DFT results

With DFT (PBEsol), we obtain for the band of the C-O stretch of O bonded to C and W (mixed with the umbrella of CH3 bonded to C; the lower in wavenumber of 2 such; 2 modes per cell) at the reacting site after the step Ru(dmbd)(CO)3 → Ru(dmbd)(CO)2* + CO* (dmbd = 2,3-dimethylbutadiene) on W(110) with no preadsorbed species (in-plane cell area of 1.1 nm²) (remark: not checked against measurements; the product may have lower forms) an infrared intensity per cell for polarization perpendicular to the surface of 6.2 km/mol.

With r²SCAN ΔSCF, we obtain for an In atom (with a share of the trapped electrons; neighbours O at 2.14, 2.15, 2.18 and 2.32 Å; nearest metal Ga at 2.59 Å; 2.27 Å from the defect) at an O vacancy holding one H (charge -1; as H on metal; the missing O was bonded to 2 In, 1 Ga and 1 Zn; nearest metals Zn at 2.0 Å, Ga at 2.1 Å, In at 2.3 Å, In at 2.5 Å and In at 3.2 Å) in amorphous 3:1:1 indium-gallium-zinc oxide (remark: not checked against measurements; a learned potential made the glass; it may ionize in a larger cell; metals trap two of the electrons, and in HSE06 such forms are almost never as stable as charge +1; without the cell's charged background, about 0.2 eV higher per unit of positive charge) an In 3d core-level binding energy shift relative to the In average in the defect-free film of -0.57 eV.